Computed values

At the r²SCAN+rVV10 level, MoF₆ on the bare iridium (111) surface (adsorbed as the whole molecule, 0.98 per square nanometre) (remark: partly dissociated, with a bond stretched by over 18%) shows a net charge of the adsorbed species by Bader partitioning of -0.92 e and a ΔWF on adsorption of 0.97 eV.